Calculated properties

## clean amorphous InGaZnO4 surface, surface Ga atom (bonded to 3 O, and to N of the adsorbate; 1.0 Å below the adsorbate-free surface's top heavy atom) beside reacted Ta(NMe2)5 (split into C8H24N4Ta (on Ga and O) and C2H6N (on Ga)), coverage = 0.86/nm2
HSE06 ΔSCF on r2SCAN+rVV10 geometries results
remark: its lab check passed, but had no case like this; one small patch, and a learned potential made the glass; other products may be lower
Ga 2p3/2 CLS relative to the substrate component: 0.34 eV